{"compound": "KVTe2", "space_group": "P-3m1", "method": "r2SCAN+rVV10", "crystal density [g/cc]": 4.91, "cohesive energy per atom [eV atom⁻¹]": 3.53, "DOS(EF) [per eV per atom]": 0.997}